## gaseous Si(CF3)3⁺, singlet, rearranged, cation of: tris(trifluoromethyl)silicon
ωB97X-D3(BJ) results
Hirshfeld charge q(Si): 0.46 e